Calculated properties

alpha-cristobalite SiO<sub>2</sub> (101) surface bearing 4.9 F per square nanometre, ligand transfer F* + CH3OH → OCH3* + HF, which hands OCH3 to a top Si atom (originally bonded to 3 O and 1 F), 1.63 nm² cell
functional: transition-state theory on RPBE//r²SCAN+rVV10
remark: r2SCAN+rVV10 missed its lab check on barriers
log10 of the rate per vacant site in s⁻¹ for barrier crossing from the gas phase, 1 Torr and 150 °C: -15.9
log10 of the rate per vacant site in s⁻¹ for barrier crossing from the gas phase, 1 Torr and 250 °C: -12.6
log10 of the rate per vacant site in s⁻¹ for barrier crossing from the gas phase, 1 Torr and 350 °C: -10.4

product complex for the gas-phase protonolysis reaction Si(OCH<sub>3</sub>)<sub>4</sub> + N<sub>2</sub>H<sub>4</sub> → Si(NHNH<sub>2</sub>)(OCH<sub>3</sub>)<sub>3</sub> + CH<sub>3</sub>OH, singlet
functional: PBE0-D3(BJ)//ωB97X-D3(BJ)
remark: not checked against measurements
H<sub>rel</sub> (298 K, separated reactants as zero): 14.9 kJ/mol

a free-standing (001) film of 6 cation layers cut from polar orthorhombic (Pca21) Hf0.5Zr0.5O2, polar axis c, Hf and Zr in alternate planes, 1×2 cell, with 2 × (OH⁻ added on the positive face and H⁺ added on the negative face), doped with 2 Lu for Hf and 1 O vacancy per 53 Å² cell, dopants in the middle layers
functional: r²SCAN+rVV10
remark: not checked against measurements; includes a rearrangement of a face
ΔE<sub>sol</sub> for host + bixbyite Lu<sub>2</sub>O<sub>3</sub> → Lu-doped host + monoclinic HfO<sub>2</sub>: -0.021 eV per Lu

free-standing (010) slab of polar orthorhombic (Pca21) HfO<sub>2</sub> with 6 cation layers, polar axis c, with 2 H2O taken up on each face per 26 Å² cell
functional: r²SCAN+rVV10
remark: not checked against measurements; the bare film is only metastable; sensitive to the arrangement of H
ionisation potential shift relative to the clean slab (measured from the bulk valence band maximum, averaged over the two faces): -0.59 eV

Co(acac)3 adsorbed on Si-terminated CoSi2(111) precovered with 4.0 I per nm², 1.49 nm² cell, acac: acetylacetonate
functional: rev-vdW-DF2
longest C-C bond length in the adsorbate: 1.51 angstrom
r<sub>max</sub>(Co–O), adsorbate-internal bonds: 1.89 angstrom
C–O bond length in the adsorbate: 1.28 angstrom

gas-phase dissociation FeCpMe(CO)2⁺ → FeCp(CO)2 + CH3⁺
functional: ωB97M-V//ωB97X-D3(BJ)
remark: not checked against measurements
E<sub>diss</sub> at 0 K: 4.32 eV

A-type lanthanum sesquioxide, substitutional Si on the La site next to substitutional Ge on the La site, charge 0
functional: r²SCAN
remark: such values missed their lab check, which had only other elements
initial-state La 3d core-level shift (CLS) in binding energy vs. pristine bulk, mean over 2 atoms 3.3 Å from the defect centre: 0.07 eV
initial-state La 3d core-level shift (CLS) in binding energy vs. pristine bulk, mean over 2 atoms 4.8 Å from the defect centre: 0.09 eV

a-InGaZnO<sub>4</sub> (cooling rate 3 K/ps), O atom (neighbours Zn at 2.06 Å (which has 4 O), In at 2.11 Å (6 O), In at 2.23 Å (6 O), In at 2.29 Å (6 O)), defect-free, quenched sample 8, 1 eV broadening, energy scale calibrated to ZnO's measured peak
functional: r²SCAN with a full core hole
remark: such values missed their lab check; a learned potential made the glass
E<sub>onset</sub> (O K-edge, σ = 0.25 Mb): 531.37 eV
normalized first moment of the O K-edge XAS spectrum over 528–548 eV: 538.13 eV
photon energy of the 1st of 4 absorption maxima at the oxygen K edge: 532.7 eV
O K-edge XAS peak position (peak 2 of 4): 537.0 eV
O K-edge absorption peak energy (3rd of 4 peaks): 538.9 eV
O K-edge NEXAFS peak position (4th of 4): 545.4 eV

bare WC(0001), ending in W, ordered monolayer of the thiol C12H26S (R-SH → RS* + ½ H2, R = dodecyl), 3.9 molecules per nm², 2 per cell
functional: rev-vdW-DF2
remark: this kind of calculation missed its lab check; such tilts were far too large
average tilt of the tails away from the perpendicular to the surface: 44 °

reaction of HF<sub>2</sub>⁻ with SiF<sub>3</sub>-CH<sub>2</sub>NH<sub>2</sub> in water that breaks the Si-C bond (cluster model of an as-made or post-plasma low-k film), 3 further explicit waters, etchant at 1 mol/L, associative path
functional: ωB97M-V/SMD//B3LYP-D4
remark: this method missed its lab check; no saddle was found, so a constrained structure stands in for it
electronic energy change from the separated reactants to the first transition state (forming the Si-F bond): -47.3 kJ/mol

zircon-type hafnium(IV) silicate, substitutional F on the O site next to substitutional Al on the Si site, charge 0, atom: Hf with 7 O at 2.05 to 2.28 Å and 1 F at 2.18 Å, 2.2 Å from the defect
functional: HSE06 ΔSCF on r²SCAN geometries
remark: such values missed their lab check, which had only other elements; the frozen core may make Hf's shifts 10 to 20% too large
Hf 4f core-electron binding energy shift (ΔCEBE) relative to the pristine lattice: 0.29 eV

*CH<sub>3</sub>O → *HCHO + *H on the Si/Ti-terminated Ti<sub>5</sub>Si<sub>3</sub>(0001) facet
functional: RPBE//rev-vdW-DF2
remark: the program warned about an electronic state
barrier height from the adsorbed reactant to the transition state: 1.04 eV